First-principles data

[harmonic transition-state theory on r²SCAN+rVV10//rev-vdW-DF2] reaction MoCp2* + H* → Mo(Cp)* + CpH* on Mo(111) (remark: the same calculation in rev-vdW-DF2 missed its lab check on barriers; an adsorbate's ring lies on the surface, and has nearly left its metal; the saddle is only one stage's, and another may be higher; DFT didn't follow the whole path): log₁₀(k1/s⁻¹), forward step, per site with θ = 1 for each adsorbed reactant, T = 200 °C = -3.3, log₁₀(k1/s⁻¹), forward step, per site with θ = 1 for each adsorbed reactant, T = 300 °C = -0.4, log₁₀(k1/s⁻¹), forward step, per site with θ = 1 for each adsorbed reactant, T = 400 °C = 1.5
[harmonic transition-state theory on RPBE//rev-vdW-DF2] surface step CH₃C* + O* → CH₂C* + OH* on the (100) face of rhodium: log₁₀(k1/s⁻¹), forward step, per site with θ = 1 for each adsorbed reactant, T = 200 °C = -1.7, log₁₀(k1/s⁻¹), forward step, per site with θ = 1 for each adsorbed reactant, T = 300 °C = 0.6, log₁₀(k1/s⁻¹), forward step, per site with θ = 1 for each adsorbed reactant, T = 400 °C = 2.3, base-10 logarithm of the per-site reverse rate constant in s⁻¹ at 300 °C and unit coverages = 2.7
[harmonic transition-state theory on rev-vdW-DF2] the reaction HCOOH* + F* → HCOO* + HF* on Ir(211) precovered with 12.8 F per nm², 1.09 nm² cell (remark: this method missed its lab check on clean surfaces' barriers; the layer rearranges into a higher form than its reference, and a lower one may exist): log₁₀(k1/s⁻¹), forward step, per site with θ = 1 for each adsorbed reactant, T = 200 °C = 2.3, log₁₀(k1/s⁻¹), forward step, per site with θ = 1 for each adsorbed reactant, T = 300 °C = 4.2, log₁₀(k1/s⁻¹), forward step, per site with θ = 1 for each adsorbed reactant, T = 400 °C = 5.5
[harmonic transition-state theory on optB88-vdW//rev-vdW-DF2] HCHO* dissociation to HCO* and H* on the Ru(0001) surface with 1.9 preadsorbed EtCp ligands per nm², periodic surface cell of 1.59 square nanometres (remark: the same calculation in rev-vdW-DF2 missed its lab check on clean surfaces' barriers): log10 of the forward rate constant in s⁻¹ at 200 °C = 12.5, log10 of the forward rate constant in s⁻¹ at 300 °C = 12.6, log10 of the forward rate constant in s⁻¹ at 400 °C = 12.8